amorphous In-Ga-Zn oxide (In:Ga:Zn = 1:4:1), O atom (bonded to 3 Ga and 1 Zn at 1.95 to 2.02 Å), defect-free, quenched sample 6 / r2SCAN with semicore states (remark: such values missed their lab check; a learned potential made the glass) / quadrupole coupling C_Q of ¹⁷O -1.96 MHz
Ru(0001) surface with a 1/4 ML p(2×2) oxygen adlayer in hcp hollow sites, surface Ru atom (bonded to 9 Ru, and to Si of the adsorbate; 1.2 Å below the adsorbate-free surface's top heavy atom) beside intact adsorbed SiF2, surface coverage 0.99 nm⁻² / r2SCAN+rVV10 (remark: a bond of the surface opens) / shortest bond length Ru-Ru 2.56 Å / longest bond length Ru-Ru 2.80 Å / bond length Ru-Si (to the adsorbate) 2.39 Å
clean Si(111) 2×2, adatom/rest-atom reconstructed, surface Si atom (bonded to 3 Si, and to C of the adsorbate; 1.0 Å below the adsorbate-free surface's top heavy atom) beside intact adsorbed acetylacetone (enol), surface coverage 0.65 nm⁻² / r2SCAN ΔSCF on r2SCAN+rVV10 geometries (remark: the real surface's full reconstruction is left out; at best metastable, as a reacted form is lower) / core-level Si 2p3/2 binding energy (from the vacuum level of the adsorbate-free surface, calibrated to one measured line) 104.16 eV / core-level Si 2p3/2 binding-energy shift (relative to the substrate's own line) 0.09 eV / initial-state part of the Si 2p3/2 shift (relative to the substrate's own line) -0.05 eV / final-state (screening) part of the Si 2p3/2 shift (relative to the substrate's own line) 0.14 eV
bare GaAs(110), band of the symmetric C-H stretch of CH3 bonded to N (2 modes per cell) at the reacting site after the step SiMe3(NMe2) → SiMe3* + NMe2*, 1.4 nm² cell / r2SCAN+rVV10 (remark: the product may have lower forms) / harmonic wavenumber of the band's lowest mode 2913 cm-1 / harmonic wavenumber of the band's highest mode 2923 cm-1 / harmonic wavenumber (as seen by a field normal to the surface) 2922 cm-1 / harmonic wavenumber (as seen by a field parallel to the surface) 2917 cm-1